First-principles data

1. Mn2TaAl intermetallic in P4/mmm, tetragonal: DFT-r2SCAN m(Mn) 2.80 μ_B, m(Ta) -0.81 μ_B, m(Al) -0.11 μ_B
2. PmAg2PuO6 (promethium silver plutonium oxide) in R-3, rhombohedral: DFT-r2SCAN energy offset ΔE to the next same-spin valence band 0.00 eV